Computed values

Crystal & System & Functional & Remark & Result \\
\hline
hydroxylated α-cristobalite SiO$_2$(101) (4.9 OH/nm², single silanols) & etch step (*O)3Si(CF3) + HF(g) → (*O)3SiF + CHF3(g) (HF replacing CF3), supercell cross-section 1.63 nm² & r2SCAN+rVV10 & - & length of the new Si-F bond in the product 1.58 Å \\
H-terminated Si(111) with one H per top-layer Si atom & etch step (*Si)3SiH + F2(g) → (*Si)2SiHF + *SiF (F2 breaking the Si-Si back bond), 1.15 nm^2 surface supercell & r2SCAN+rVV10 & - & length of the new Si-F bond in the product (shorter of two) 1.62 Å; length of the new Si-F bond in the product (longer of two) 1.65 Å \\
Si0.5Ge0.5(100)-(2×1), with one F on each dimer atom & etch step F(g) → F (on its neighbour Si), with the surface's Si-Si parted (the first reaction of F• near the Ge-Si dimer bond of (*Ge)2(*SiF)GeF), 1.22 nm² cell & r2SCAN+rVV10 & a structure isn't fully relaxed; its electronic state is in doubt; one random arrangement of the alloy & length of the new Si-F bond in the product 1.61 Å \\
amorphous Si$_2$N$_2$O surface with 1.7 NH$_2$/nm², 3.4 OH/nm² and 3.4 NH/nm² & etch step (*NH)2(*O)Si(OH) + HF(g) → (*NH)(*O)SiF(OH) + *NH2 (HF breaking the Si-N back bond), central Si with r(Si–O) = 1.62, 1.66 Å and r(Si–N) = 1.70, 1.73 Å before reaction, scissile bond 1.73 Å, A$_{cell}$ = 1.18 nm² & r2SCAN+rVV10 & its edge-sharing tetrahedra may be unusually reactive; one patch of a glass that a learned potential made; one site of one small amorphous model; the surface is metastable, as it has a lower form & length of the new Si-F bond in the product 1.60 Å; length of the new N-H bond in the product 1.01 Å \\
amorphous Si$_3$N$_4$ with 4.3 × 10¹⁴ F/cm² and 4.3 × 10¹⁴ NH/cm² & etch step (*N)3SiF + HF(g) → (*N)2SiF2 + *NH (HF breaking the Si-N back bond), Si site with initial bond lengths Si-F 1.58 Å and Si-N 1.73, 1.77, 1.80 Å, breaking the 1.80 Å bond, 1.16 nm² cell & r2SCAN+rVV10 & its edge-sharing tetrahedra may be unusually reactive; one patch of a glass that a learned potential made; one site of one small amorphous model; the surface is metastable, as it has a lower form & length of the new Si-F bond in the product 1.58 Å; length of the new N-H bond in the product 1.02 Å \\